Computed values

* YScGa2N4 (yttrium scandium gallium nitride) (#10): PET-OMat-S (machine-learned potential) softest optical mode frequency at q = 0 (negative if unstable) 65.11 cm^-1
* InYN2 (indium yttrium nitride) (#160): WC softest optical mode frequency at q = 0 (negative if unstable) 81.41 cm^-1
* Ti2Ni2AlSb (R3m): PET-OMat-S (machine-learned potential) softest optical mode frequency at q = 0 (negative if unstable) 128.2 cm^-1
* Ca2ZrSnO6 (P4/mmm): revPBE softest optical mode frequency at q = 0 (negative if unstable) -144.3 cm^-1
* wurtzite CdS (#186), +1% biaxial strain in the (0001) plane: DFT (PBEsol) softest optical mode frequency at q = 0 (negative if unstable) 44.92 cm^-1
* Nb-Mn-Al compound NbMn2Al (#225), on the lattice of VMn2Al: DFT (PBEsol) softest optical mode frequency at q = 0 (negative if unstable) 277.5 cm^-1
* As1 Ga1 In1 P1 (#156), +2.4% biaxial strain in the (0001) plane, other dimensions held: DFT-LDA softest optical mode frequency at q = 0 (negative if unstable) 55.17 cm^-1
* InGaAlAs3 (P3m1): PET-OMat-S (machine-learned potential) softest optical mode frequency at q = 0 (negative if unstable) 44.17 cm^-1
* 4H-Ge, -1% biaxial strain in the (0001) plane: Tersoff (force field) softest optical mode frequency at q = 0 (negative if unstable) 76.71 cm^-1
* InGa3O6 (indium gallium oxide) (#146), +2.4% uniaxial strain along [0001]: GFN1-xTB (tight binding) softest optical mode frequency at q = 0 (negative if unstable) 76.15 cm^-1
* InAlSb2 (P3m1), +1.5% uniaxial strain along [11-20], other dimensions held: r2SCAN meta-GGA softest optical mode frequency at q = 0 (negative if unstable) 40.39 cm^-1
* HfS2 (hafnium sulfide), freestanding sheet: PET-MAD-S 1.6 (machine-learned potential) softest optical mode frequency at q = 0 (negative if unstable) 163.3 cm^-1
* Co3N4 (cobalt nitride) (#227): DFT-LDA softest optical mode frequency at q = 0 (negative if unstable) 79.45 cm^-1
* LiZnF3 (Cmcm): PET-MAD-S 1.6 (machine-learned potential) softest optical mode frequency at q = 0 (negative if unstable) -112.8 cm^-1
* PdSeS (Pca21), +1.5% biaxial strain in the (001) plane: rVV10 softest optical mode frequency at q = 0 (negative if unstable) 24.15 cm^-1
* Ti3SnC4 (titanium tin carbide) (#215): GFN1-xTB (tight binding) softest optical mode frequency at q = 0 (negative if unstable) 130.2 cm^-1